DFT results

mTASK predicts that a sheet of HfSSe in C2/m (5 layers) has an electron affinity χ of 4.61 eV.

DFT-r2SCAN predicts that Ca₄InSb(101) in No. 123 (17.2 Å thin film) has an electron affinity χ of 2.31 eV.